With r²SCAN molecular dynamics, we obtain for one impact of a neutral 25 eV Ar atom on restructured bare β-Si3N4(0001) surface (incident along the normal, aimed at a point 0.1 Å from the middle of the widest gap between the top atoms, on a line that passes 0.24 Å from N 1.7 Å below the top and 1.54 Å from Si 1.9 Å below the top, slab at 0 K, depths below the host's highest atom, negative above it) (remark: one trajectory, not a mean) a depth of the projectile at t = 70.8 fs of 0.84 Å, a depth of the projectile at t = 98.5 fs of 0.40 Å, a depth of the projectile at t = 135 fs of -0.62 Å, a depth of the projectile at t = 151.8 fs of -1.22 Å, a depth of the projectile at t = 167.9 fs of -1.81 Å and a depth of the projectile at t = 201.4 fs of -3.09 Å.
Calculations on one impact of a neutral 35 eV Ar atom on reconstructed F-terminated amorphous SiO2 (incident along the normal, aimed at a point 0.1 Å from the highest Si atom, on a line that passes 0.89 Å from F 0.8 Å above the top and 0.10 Å from Si 0.4 Å below the top, slab at 0 K, depths below the host's highest atom, negative above it) with r²SCAN molecular dynamics (remark: one trajectory, not a mean; a learned potential made the glass) yield a depth of the projectile at t = 1 fs of -3.96 Å, a depth of the projectile at t = 6 fs of -3.31 Å, a depth of the projectile at t = 11 fs of -2.67 Å, a depth of the projectile at t = 16.4 fs of -2.02 Å, a depth of the projectile at t = 17.5 fs of -1.90 Å and a depth of the projectile at t = 23.9 fs of -1.35 Å.